DFT results

SrCa2Sb2 (strontium calcium antimonide) (P-3m1, no. 164) by r2SCAN+rVV10 shifted to the HSE06 gap → refractive index at long wavelengths 2.70, electronic permittivity 7.31, refractive index at 589 nm 3.25, birefringence at long wavelengths 0.057, birefringence at 589 nm 0.110, onset of direct absorption at 1 per μm 2.42 eV
C9H14F5PSe (P-1, no. 2) by r2SCAN+rVV10 shifted to the HSE06 gap → refractive index at long wavelengths 1.67, electronic permittivity 2.80, refractive index at 589 nm 1.70, birefringence at long wavelengths 0.118, birefringence at 589 nm 0.133, Abbe number 33
CdBeTe2 (cadmium beryllium telluride) (P-4m2, no. 115) by r2SCAN shifted to the HSE06 gap with spin–orbit coupling → refractive index at long wavelengths 2.68, electronic permittivity 7.16, refractive index at 589 nm 2.94, birefringence at long wavelengths 0.072, birefringence at 589 nm 0.056, onset of direct absorption at 1 per μm 2.40 eV
K2SrHgF8 (potassium strontium mercury fluoride) (P2/m, no. 10) by r2SCAN shifted to the HSE06 gap → refractive index at long wavelengths 1.93, electronic permittivity 3.73, refractive index at 589 nm 1.63, birefringence at long wavelengths 0.421, birefringence at 589 nm 0.781, onset of direct absorption at 1 per μm 1.60 eV